Calculated properties

HSE06+D3 predicts that Sn$_{2}$BaO$_{3}$ (space group C2/c, monoclinic) has a calculated electronic band gap of 1.64 eV.

HSE06 predicts that Pt$_{2}$KSe$_{3}$ (space group P$\bar{3}$m1, trigonal) has a calculated electronic band gap of 1.70 eV.

As measured, Al0.8Ga0.2Sb (alloy, F-43m) has a band gap of 1.49 eV (300 K, cast ingot, p-type 8.6e17 to 2.8e18 cm-3, optical). HSE06 with spin-orbit coupling gives Al$_{4}$GaSb$_{5}$ (space group Imm2, orthorhombic) a calculated electronic band gap of 1.38 eV.

DD-RSH-CAM with spin-orbit coupling predicts that InSbS$_{4}$ (space group I$\bar{4}$, tetragonal) has a calculated electronic band gap of 3.36 eV.

In the lab, BaTiO3 (Pm-3m) shows a band gap of 3.41 eV (thermal gap from high-temperature equilibrium conductivity (above 600 C), conductivity minimum vs PO2). HSE06 predicts that cubic barium titanate has a calculated electronic band gap of 3.22 eV.

HSE06 gives W$_{2}$CaO$_{6}$ (space group Pnma, orthorhombic) a calculated electronic band gap of 0.00 eV.

r2SCAN+rVV10 predicts that Zr$_{6}$CeO$_{14}$ (space group Pmm2, orthorhombic) has a calculated electronic band gap of 2.58 eV.

HSE06 gives BiBa$_{3}$NaO$_{6}$ (space group R$\bar{3}$c, rhombohedral) a calculated electronic band gap of 3.51 eV.